In experiments on CaCO3 (R-3c), the surface energy is 0.23 J/m² (single crystal, solid-vapour). According to r2SCAN, the (10-17) surface plane of calcite (CaCO3) has a surface energy of 0.65 J/m^2.

According to r2SCAN, a (03-32)-oriented ScAlTeO6 surface (space group P321, No. 150) has a surface energy of 1.52 J/m^2.

According to r2SCAN+rVV10, a (11-20)-oriented InGaSiSe2 surface (space group P3m1, No. 156) has a surface energy of 0.92 J/m^2.

At the r2SCAN+rVV10 level, the (10-14) surface of NaDyS2 (space group R-3m) shows a surface energy of 0.64 J/m^2.

At the r2SCAN level, the (0001) surface of TiNi3 (space group P63/mmc) (no spin) shows a surface energy of 2.35 J/m^2.

At the r2SCAN level, the (11-2) surface of Li5Ni4GaTi2O12 (space group C2) shows a surface energy of 1.24 J/m^2.

Experiment gives SiC (hexagonal, P63mc) a mean surface energy of 3 J/m². According to r2SCAN, a (010)-oriented SiC surface (space group Pnma, No. 62) has a surface energy of 2.57 J/m^2.

At the r2SCAN level, the (010) surface of Cs2RbKHf2Mo2N8 (space group Pca21) shows a surface energy of 1.50 J/m^2.

According to r2SCAN, a (103)-oriented Pb2LaCu3O7 surface (space group Pmmm, No. 47) has a surface energy of 0.50 J/m^2.

According to PBEsol, a (211)-oriented MnBe3 surface (space group Pm-3m, No. 221) has a surface energy of 2.98 J/m^2.

According to r2SCAN, a (110)-oriented GaAlS3 surface (space group Cc, No. 9) (remark: may be polar) has a surface energy of 0.53 J/m^2.

According to r2SCAN, a (311)-oriented MgIn3N4 surface (space group P-43m, No. 215) has a surface energy of 1.30 J/m^2.

At the r2SCAN level, a (10-11)-oriented LiCaSn surface (space group P-6m2, No. 187) shows a surface energy of 0.74 J/m^2.

At the r2SCAN+rVV10 level, a (210)-oriented Fe2RuTe3Se3 surface (space group Pmn21, No. 31) (spin polarization neglected) shows a surface energy of 1.10 J/m^2.

According to r2SCAN+rVV10, a (110)-oriented ordered Rb2Te1.5S1.5 surface (space group P1, No. 1) has a surface energy of 0.30 J/m^2.

According to r2SCAN, a (011)-oriented AlTi2AsO8 surface (space group C222, No. 21) has a surface energy of 1.07 J/m^2.

According to r2SCAN, the (111) surface of PdAgAu2 (space group P4/mmm) has a surface energy of 1.05 J/m^2.

According to r2SCAN+rVV10, the (111) surface of Hg4Sn23 (space group I-43m) (remark: may be polar) has a surface energy of 0.71 J/m^2.

According to r2SCAN, a (321)-oriented BaSrHgSn surface (space group F-43m, No. 216) (remark: may be polar) has a surface energy of 0.63 J/m^2.

At the r2SCAN level, the (111) surface of ErNbRu2 (space group Fm-3m) shows a surface energy of 2.36 J/m^2.

At the r2SCAN+rVV10 level, the (21-30) surface of NF3 (space group P63) shows a surface energy of 0.08 J/m^2.

According to r2SCAN+rVV10, the (10-1) surface plane of (NO)(B2F7) (space group P1, No. 1) (remark: perhaps lowered by a distortion) has a surface energy of 0.19 J/m^2.

At the r2SCAN level, a (110)-oriented CuZnAuSiTe4 surface (space group I-4, No. 82) (remark: may be polar) shows a surface energy of 0.30 J/m^2.

According to r2SCAN+D4, a (10-2)-oriented ZrTe2Se surface (space group P21/m, No. 11) has a surface energy of 0.17 J/m^2.

At the r2SCAN level, the (001) surface of Rb4Hf4Ge3O16 (space group P-4) shows a surface energy of 0.52 J/m^2.

According to r2SCAN, a (10-14)-oriented NaLuO2 surface (space group R-3m, No. 166) has a surface energy of 0.89 J/m^2.

At the r2SCAN+U level, a (1-10)-oriented Y3CuO6 surface (space group P-1, No. 2) shows a surface energy of 0.96 J/m^2.

At the r2SCAN level, the (100) surface of Sc4HO3 (space group Pm-3m) shows a surface energy of 1.06 J/m^2.

Measurements on Zr (α (hcp), P63/mmc) find a mean surface energy of 1.9 J/m². At the r2SCAN+D4 level, a (10-11)-oriented Zr surface (space group R-3m, No. 166) shows a surface energy of 1.80 J/m^2.

According to r2SCAN, a (211)-oriented Cs2PaUO6 surface (space group Fm-3m, No. 225) has a surface energy of 0.92 J/m^2.

According to r2SCAN+rVV10, a (10-13)-oriented KTaSe2 surface (space group P63/mmc, No. 194) (remark: may be polar) has a surface energy of 0.67 J/m^2.

According to r2SCAN+rVV10, the (103) surface of RhBi3 (space group Pnma) has a surface energy of 0.48 J/m^2.